DFT results

1. D022 TaPd3 in I4/mmm, +1.5% biaxial strain in the (001) plane: revTPSS electronic density of states near the Fermi level (within about 0.2 eV) 0.366 states/eV per atom, ⟨v_F⟩ 5.234 10⁵ m/s, strain energy per atom 6.910 meV atom⁻¹, average in-plane stress (tensile positive) 4.762 GPa